At the DFT-r2SCAN level, BaCa2O3 (space group P2/m) shows a crystal density of 4.51 g/cm³, an energy above the lowest-energy combination of other phases of 54 meV/atom and a cohesive energy per atom of 5.47 eV per atom.
According to r²SCAN+U, Ni3GeO5 (space group C2/m) has a crystal density of 6.11 g/cm³ and an energy above the lowest-energy combination of other phases of 67 meV/atom.
At the DFT-r2SCAN level, Ni3AlO6 (space group R3) shows a crystal density of 5.61 g/cm³, a cohesive energy per atom of 5.05 eV per atom and a DOS at E_F of 0.39 per eV per atom.
At the DFT-r2SCAN level, Co2PtCu2 (space group Cmmm) shows a crystal density of 12.10 g/cm³, an energy above the lowest-energy combination of other phases of 55 meV/atom, a cohesive energy per atom of 4.65 eV per atom and a DOS at E_F of 0.55 per eV per atom.
According to DFT-r2SCAN, Ti18TaFeC20 (space group I4/m) has a crystal density of 5.50 g/cm³, an energy above the lowest-energy combination of other phases of 51 meV/atom, a cohesive energy per atom of 7.11 eV per atom and a DOS at E_F of 0.19 per eV per atom.
According to r²SCAN+U+rVV10, FeSb3O6 (space group Cc) has a crystal density of 5.59 g/cm³ and an energy above the lowest-energy combination of other phases of 51 meV/atom.
According to DFT-r2SCAN, BaFeSn (space group Pmma) has a crystal density of 5.73 g/cm³, an energy above the lowest-energy combination of other phases of 151 meV/atom, a cohesive energy per atom of 3.73 eV per atom and a DOS at E_F of 0.42 per eV per atom.
According to DFT-r2SCAN, InZr3N5 (space group Cmc2_1) has a crystal density of 6.58 g/cm³, an energy above the lowest-energy combination of other phases of 102 meV/atom and a cohesive energy per atom of 6.15 eV per atom.
According to DFT-r2SCAN, InGe3N5 (space group Cc) has a crystal density of 5.58 g/cm³, an energy above the lowest-energy combination of other phases of 193 meV/atom and a cohesive energy per atom of 4.18 eV per atom.
According to DFT-r2SCAN, Sc2NiCu (space group P4/mmm) has a crystal density of 5.42 g/cm³, an energy above the lowest-energy combination of other phases of 3 meV/atom, a cohesive energy per atom of 4.52 eV per atom and a DOS at E_F of 0.73 per eV per atom.
At the DFT-r2SCAN level, NiInGe (space group Pbcm) shows a crystal density of 7.94 g/cm³, an energy above the lowest-energy combination of other phases of 102 meV/atom, a cohesive energy per atom of 3.73 eV per atom and a DOS at E_F of 0.31 per eV per atom.
At the r²SCAN+rVV10 level, NiRh4Bi5 (space group P6_3/mmc) shows a crystal density of 12.34 g/cm³, an energy above the lowest-energy combination of other phases of 32 meV/atom, a cohesive energy per atom of 4.25 eV per atom and a DOS at E_F of 0.60 per eV per atom.
According to DFT-r2SCAN, Sc3Mn2Si3 (space group Cmcm) has a crystal density of 4.04 g/cm³, an energy above the lowest-energy combination of other phases of 2 meV/atom, a cohesive energy per atom of 4.79 eV per atom and a DOS at E_F of 0.61 per eV per atom.
At the DFT-r2SCAN level, Cs2O (space group Fm-3m) shows a crystal density of 5.04 g/cm³, an energy above the lowest-energy combination of other phases of 76 meV/atom and a cohesive energy per atom of 2.44 eV per atom. As measured, Cs2O (R-3m) has a cohesive energy of 179 kcal/mol (298 K). As measured, Cs2O (hexagonal, R-3m) has a density of 4.65 g/cm³ (298 K).
At the r²SCAN+rVV10 level, BiScS2 (space group C2/c) shows a crystal density of 5.41 g/cm³, an energy above the lowest-energy combination of other phases of 41 meV/atom, a cohesive energy per atom of 4.65 eV per atom and a DOS at E_F of 0.13 per eV per atom.
At the DFT-r2SCAN level, CaAgTe2 (space group P6_3/mmc) shows a crystal density of 5.58 g/cm³, an energy above the lowest-energy combination of other phases of 249 meV/atom, a cohesive energy per atom of 3.13 eV per atom and a DOS at E_F of 0.04 per eV per atom.